Simulation summary

| crystal | symmetry | case | method | remark | result | experimental value |
|---|---|---|---|---|---|---|
| HfO2 | Pca21 | Si on Hf's site next to a vacancy of O, charge -1, spin 1/2, on the O site with 3 Hf at a mean 2.10 Å, about C1 symmetry, nucleus: O with 3 Hf at 2.02 to 2.09 Å, 3.05 Å from the atom with the most spin | PBEsol on HSE06 geometries | the electron may be partly the host's own | a_iso(¹⁷O) -10.6 MHz; axial component of the ¹⁷O hyperfine tensor, (A∥ − A_iso)/2 -1.26 MHz; net unpaired spin inside the atomic Voronoi polyhedron 0.022 electrons | - |
| Ni3Si | Pm-3m | - | DFT-r2SCAN | - | formation enthalpy -0.43 eV/atom | formation enthalpy -149.1 kJ/mol (298 K) |
| complexation equilibrium Au(C3H4N2)(H2O)⁺ + C3H4N2 = Au(C3H4N2)2⁺ + H2O in aqueous medium | - | ligand, in any protonation state: imidazole | r2SCAN-D4/SMD//B3LYP-D4 with 12 explicit outer waters | the same calculation in ωB97M-V/SMD missed its lab check; the method's mean absolute error on like measurements is 2.9 log units | log₁₀ K_bind (25 °C) 10.4 | - |
| AlN(10-10) terminated by Al–NH2 and N–H groups (one per surface Al and N, respectively) | - | reaction N-AlMeCl* + NH2 → N-AlCl(NH2)* + Me (ligand's substitution by a radical; following N-H* + AlMe2Cl → N-AlMeCl* + CH4; the grafted Al is bonded to one N and one NH2 of the surface), simulation box cross-sectional area: 0.93 nm2 | RPBE//r2SCAN+rVV10 | not checked against measurements | E(TS) − E(adsorbed reactants) 1.01 eV; relative energy of the TS (separated reactants = 0) 1.00 eV; reverse barrier height measured from the adsorbed product state 2.04 eV | - |
| dissociation of adsorbed Rh(acac)(CO)2 into Rh(CO)2* and acac* on rhodium(111) bearing a C2H5 precoverage of 5.1 nm⁻² | - | 1.57 nm² cell, acac: acetylacetonate | rev-vdW-DF2 | the barrier may be too high, as the path starts above the reactants' lowest state; a lower path may have been missed | transition-state Rh–C bond length for the bond being broken 2.79 Å; ν_imag of the transition state (magnitude, slab frozen) 90 cm⁻¹; net Bader charge of the adsorbate at the transition state -0.81 e; ZPVE correction to the forward barrier height -0.08 eV | - |
| anatase TiO2 | I4_1/amd | Zn substituting for Ti (Zn_Ti), spin magnetic moments of 1 and 0 μB in charge states -1 and -2, respectively | DD-r2SCAN | one charge is never the lowest (negative U); such values missed their lab check | Eem^vert (e⁻ capture, initial q = -1) 1.18 eV | - |
| Si3H8* → SiH3SiH2* + SiH3* step on a mixed Ni/Si-terminated NiSi(111) slab carrying 1.9 co-adsorbed Cp per nm² | - | slab area 1.54 × 10⁻¹⁴ cm² per cell | r2SCAN+rVV10//rev-vdW-DF2 | not checked against measurements | reaction energy with each species adsorbed separately -1.69 eV | - |
| amorphous oxide with a metal composition of In:Ga:Zn = 3:2:1 | - | Ga atom (bonded to 4 O; 3.19 Å from the defect) at an O vacancy holding one H (charge -1; as H on metal; the missing O was bonded to 2 In, 1 Ga and 1 Zn; nearest metals Ga at 1.9 Å, Zn at 2.1 Å, In at 2.2 Å, In at 2.4 Å and In at 3.6 Å) | HSE06 on r2SCAN geometries | such values missed their lab check; a learned potential made the glass; it may ionize in a larger cell; metals trap two of the electrons, and in HSE06 such forms are almost never as stable as charge +1; the sign means little, as η is near 1 | ⁷¹Ga quadrupolar coupling constant C_Q 6.2 MHz | - |